First-principles data

## amorphous InGaZnO4 of low density (5.24 g/cm³), O atom (bonded to 1 Ga and 2 Zn; 2.72 Å from the defect) at an O vacancy holding one H (charge -1; as H on metal; the missing O was bonded to 2 Ga and 1 Zn; nearest metals Ga at 2.0 Å, Ga at 2.2 Å, In at 2.6 Å, Zn at 2.6 Å and Ga at 3.3 Å)
r2SCAN meta-GGA results
remark: not checked against measurements; a learned potential made the glass; it may ionize in a larger cell; metals trap two of the electrons, and in HSE06 such forms are almost never as stable as charge +1; without the cell's charged background, about 0.2 eV higher per unit of positive charge; with the core hole its sign may differ
initial-state O 1s binding-energy shift (relative to its element's mean in the defect-free film): 0.01 eV
initial-state O 1s binding-energy shift (relative to the same atom without the defect): 0.16 eV